Simulation summary

* MnTcO3 (space group Pnma): r2SCAN+U shear modulus G 85 GPa, elastic modulus (E) 224 GPa
* LiCaSb (space group Pnma): r2SCAN+rVV10 shear modulus G 31 GPa, elastic modulus (E) 74 GPa